Computed values

DD-PBE0 on HSE06 geometries run on tetragonal STO, Sr-site vacancy (V_{Sr}), charge -1, spin 1/2, about C1 symmetry, nucleus: Ti with 6 O at 1.85 to 2.08 Å, 2.08 Å from the atom with the most spin, mean of 2 alike (remark: this charge is never the stable one; some of the distortion may be the host's own) finished: ⁴⁷Ti Fermi contact term a_iso = 2.93 MHz, dipolar hyperfine constant T for ⁴⁷Ti (A∥ = a_iso + 2T) = -0.15 MHz, ⁴⁷Ti quadrupolar coupling constant = 9.21 MHz, spin density integrated over the atom's Voronoi cell = -0.024 electrons
PBEsol on HSE06 geometries run on baddeleyite-type hafnia, Hf-site Ti (Ti_{Hf}), charge -2, spin 1, about C1 symmetry, nucleus: Ti with 7 O at 2.14 to 2.34 Å, part of the defect and with the most spin (remark: transition-metal guests' couplings missed their lab check; much of the isotropic part may be the PAW potential's error; the orbital term is left out, and may be large) finished: ⁴⁷Ti Fermi contact term a_iso = 28.0 MHz
DFT-HSE06 run on rutile TiO2 [P42/mnm], vacancy of O, charge +1, spin 1/2, about Cs symmetry, nucleus: Ti with 6 O at 1.91 to 1.99 Å, 3.51 Å from the atom with the most spin (remark: hardly checked against measurements for such a metal; the defect's images may have set the spin's place; much of the isotropic part may be the PAW potential's error; its structure isn't quite that of the measured centre; the orbital term is left out, and may be large) finished: ⁴⁷Ti Fermi contact term a_iso = -3.24 MHz
r2SCAN on HSE06 geometries run on 4H-SiC [P63mc], Ti on Si's site next to a vacancy of Si, 4H polytype, charge -2, spin 1, on the hexagonal site of Si and the quasi-cubic site of Si, about Cs symmetry, nucleus: Ti with 4 C at 1.85 to 2.10 Å, part of the defect, 4.4 Å from the atom with the most spin (remark: transition-metal guests' couplings missed their lab check; in a test radical the isotropic part was over 25% off the all-electron value) finished: ⁴⁷Ti Fermi contact term a_iso = 0.34 MHz, dipolar hyperfine constant T for ⁴⁷Ti (A∥ = a_iso + 2T) = 0.08 MHz